Simulation summary

amorphous InGaZnO4 capped with amorphous SiO2 (model no. 2), added Al atom (bonded to 4 O at 1.74 to 1.84 Å; 6.5 Å into the amorphous InGaZnO4 from the other interface) at Al on Ga's site with added H (charge +1; 6.3 Å into the amorphous InGaZnO4 from the interface) in a stack by HSE (remark: one small model of the interface; includes a wider rearrangement of the stack) => IAO atomic charge of aluminum in the electronic ground state 1.20 e
C interstitial near the amorphous HfO2/amorphous InGaZn4O7 interface, 1.1 Å into the amorphous InGaZn4O7 from interface 2, bonded to 3 O at charge +4, bonded to 1 In + 2 O at charge 0 by r²SCAN (remark: one site in one model; one charge is only metastable; not converged with the cell's size; an unsure charge correction; its depth differs with its charge; the same calculation in HSE06 missed its lab check) => ε(+4/+3) − E_VBM, a-InGaZn4O7 3.33 eV
monoclinic ZrO2, Sc_Zr, μ_tot(q = 0) = 1 μB, μ_tot(q = -1) = 0 μB by DD-r²SCAN (remark: the same atoms are lower as another defect; such values missed their lab check) => Eem^vert (e⁻ capture, initial q = 0) 3.60 eV
Re in P6_3/mmc, free-standing (10-10) nanofilm (thickness 0.72 nm), 6 atomic planes, top and bottom Re-terminated and truncated 0.80 Å above the next plane, [0001] transport at 300 K by PBEsol on rescaled r²SCAN geometries (remark: not checked against measurements) => width-normalised ballistic conductance for a chemical potential shift of -0.2 eV 12.2 G₀/nm, width-normalised ballistic conductance for a chemical potential shift of -0.1 eV 10.9 G₀/nm, width-normalised ballistic conductance for a chemical potential shift of +0.1 eV 8.78 G₀/nm, width-normalised ballistic conductance for a chemical potential shift of +0.2 eV 8.39 G₀/nm